DFT results

crystal & symmetry & case & method & remark & result \\
\hline
BeZn3S3Se & R3m & - & DFT-PBEsol & without LO-TO splitting & highest optical phonon frequency at Γ 494 cm^-1 \\
Rb4SeTe & No. 166 & - & vdW-DF3-opt1 & - & lowest zone-center optical phonon frequency (negative if imaginary) 34.14 cm^-1 \\
L21 ZrPd2In & - & - & MS-B86bl & - & mean density of states in a window of roughly ±0.2 eV centred on EF 0.655 states/eV per atom; average vF 4.170 10⁵ m/s \\
scheelite-type yttrium vanadate & - & - & OFR2 & - & heat of formation -3.14 eV atom⁻¹ \\
Be2Zn3Se4Te & No. 160 & (11-20) in-plane biaxial strain of -3% & DFT-PBEsol & - & average volume per atom 20.4 A^3/atom \\
Pb7Si & No. 160 & - & DFT (LDA) & - & computed energy gap 0.00 eV \\
CaHfF6 & No. 225 & - & DFT-PBEsol & - & average volume per atom 19.0 A^3/atom \\
TaTiFe4 & No. 216 & - & DFT-PBEsol & - & heat of formation -0.29 eV atom⁻¹ \\